Calculated properties

We ran r²SCAN+rVV10 on a freestanding (112)-oriented tetragonal ZrO2 (P42/nmc) thin film with a thickness of 8 cation layers (indexed on a 3.6 × 3.6 × 5.2 Å cell, with 1 NH3 taken up on each face per 37 Å² cell) (remark: not checked against measurements; it may have no barrier to the lower form; sensitive to the arrangement of H; only metastable) and found that its change from the bulk in the spacing between cation layers 1 and 2 (counted from the face with the higher vacuum level) is -8.9 %, its change from the bulk in the spacing between cation layers 2 and 3 (counted from the face with the higher vacuum level) is 3.9 %, its change from the bulk in the spacing between cation layers 3 and 4 (counted from the face with the higher vacuum level) is -0.2 %, its change from the bulk in the spacing between cation layers 4 and 5 (counted from the face with the higher vacuum level) is -0.4 %, its change from the bulk in the spacing between cation layers 5 and 6 (counted from the face with the higher vacuum level) is 0.0 % and its change from the bulk in the spacing between cation layers 6 and 7 (counted from the face with the higher vacuum level) is 4.1 %.

When an M-phase (P21/c) HfO2 (110) film with 8 layers of metal ions and vacuum on both sides (at +3% biaxial strain, bare) is calculated with r²SCAN+rVV10 (remark: this method missed its lab check), the change from the bulk in the spacing between cation layers 1 and 2 (counted from the surface, mean of both faces) is -18.9 %, the change from the bulk in the spacing between cation layers 2 and 3 (counted from the surface, mean of both faces) is 8.3 %, the change from the bulk in the spacing between cation layers 3 and 4 (counted from the surface, mean of both faces) is -6.3 % and the change from the bulk in the spacing between cation layers 4 and 5 (counted from the surface, mean of both faces) is 3.5 %.

When an M-phase (P21/c) Hf0.5Zr0.5O2 (001) film with 6 layers of metal ions and vacuum on both sides (Hf and Zr in alternate planes, with 2 × (O replaced by NH) on each face per 27 Å² cell) is calculated with r²SCAN+rVV10 (remark: not checked against measurements; sensitive to the arrangement of H), the change from the bulk in the spacing between cation layers 1 and 2 (counted from the face with the higher vacuum level) is -2.0 %, the change from the bulk in the spacing between cation layers 2 and 3 (counted from the face with the higher vacuum level) is 1.3 %, the change from the bulk in the spacing between cation layers 3 and 4 (counted from the face with the higher vacuum level) is 1.1 %, the change from the bulk in the spacing between cation layers 4 and 5 (counted from the face with the higher vacuum level) is 1.0 % and the change from the bulk in the spacing between cation layers 5 and 6 (counted from the face with the higher vacuum level) is -2.4 %.